Simulation summary

Si
functional: RPA@r2SCAN
energy relative to the P43212 structure: -176.1 meV/atom